compound & space group & method & formation energy from the elements [eV atom⁻¹] \\
\hline
α-Sr2VO4 & I4/mmm & hybrid DFT (HSE06) & -2.90 \\
Gd$_{6}$SbSn & #225 & DFT (r2SCAN) & -0.59 \\
Cs$_{3}$FeO$_{4}$ & #23 & r²SCAN+U & -1.40 \\
CuO$_{6}$Sr$_{2}$Ta & #87 & DFT (r2SCAN) & -2.64 \\